Computed values

DFT-LDA run on trigonal In₃NAsSb [P3m1], +1.6% biaxial strain in the (0001) plane, other dimensions held (remark: doubtful: it includes the strain energy of another functional's geometry) finished: strain-induced change in total energy = 10.14 meV atom⁻¹
GGA-PBE run on orthorhombic Pt₃Co₂Ni [Cmmm] finished: net magnetization = 0.93 μB/atom
MACE-MPA-0 (machine-learned potential) run on rhombohedral SrHfNi₂Sb₂ [R3m] (remark: without LO-TO splitting) finished: highest phonon wavenumber at q = 0 (without LO–TO splitting) = 193 cm⁻¹
MACE-MPA-0 (machine-learned potential) run on trigonal IrRhAl [P3m1] (remark: without LO-TO splitting) finished: highest phonon wavenumber at q = 0 (without LO–TO splitting) = 319 cm⁻¹
r²SCAN run on rhombohedral Ga₅P₂As₃ [R3m] finished: cell volume per atom = 21.7 Å³ per atom
HSE06@PBE run on rhombohedral GaP [R-3m], +3.6% biaxial strain in the (0001) plane finished: calculated bandgap = 1.33 eV [measured: unstrained GaP (sphalerite, F-43m): band gap 2.24 eV (298 K)]
GGA-PBEsol run on monoclinic Cd₂ZnS₃ [C2] finished: m_e* = 0.13 m0
DFT-LDA run on monoclinic MoCrSb₄ [P2/m] finished: net magnetization = 0.00 μB/atom
PBEsol0 run on LaCuNCl [R3m] finished: calculated bandgap = 3.95 eV
LAK run on orthorhombic SnGeO₄ [Pnc2] (remark: doubtful: it includes the strain energy of another functional's geometry) finished: E_form = -1.89 eV atom⁻¹
GLLB-SC run on Cd6S5Se [Cm] finished: m_e* = 0.16 m0
GGA-PBEsol run on tetragonal Sc₈AlInN₁₀ [P4/m], +3% shear strain between [110] and [001] finished: average nearest-neighbor distance ⟨d_NN⟩ = 2.175 Å, minimum first-shell distance around Sc = 2.154 Å, distance from scandium to the furthest atom in its first coordination sphere = 2.304 Å